monoclinic barium hafnium tungsten nitride BaHfWN$_{4}$ (P2$_{1}$/m, no. 11) / r2SCAN + SOC / spin-splitting energy ΔE (VB) 0.00 meV / spin-splitting coefficient α$_{VB}$ 0.00 eV Å / SOC-induced conduction-band spin splitting 0.00 meV / spin-splitting strength α in the conduction band 0.00 eV Å